DFT results

AgPt on amorphous Al2O3
functional: r²SCAN with HSE06 band edges
remark: a learned potential made the glass; doubtful
Schottky barrier height for holes: 4.009 eV

YPb3 on ZnO(10-10)
functional: r²SCAN with HSE06 band edges
remark: this method failed its lab check
Schottky barrier height for electrons: -0.43 eV
Schottky barrier height for holes: 2.92 eV

Fd-3m LaPt2(100) on C2/m As2Te3(001)
functional: r²SCAN+rVV10
minimum interfacial distance: 2.43 Å
interface dipole potential step ΔV: -1.17 eV

C15 YRh2(110) deposited on monoclinic zirconium trisulfide (001)
functional: r²SCAN+rVV10
remark: this method failed a lab check: work of separation
work of interfacial separation: 2.14 J/m²